First-principles data

| Formula | Theory | Remark | Calculated slab gap [eV] |
|---|---|---|---|
| amorphous SiO2/largely crystalline HfO2 with a layer of Ag-Y oxide containing 50% Ag and 50% Y at a coverage of 10.9×10¹⁴ cations/cm² | r2SCAN with HSE06's opening | a learned potential made the glass; this method failed its lab check | 3.244 |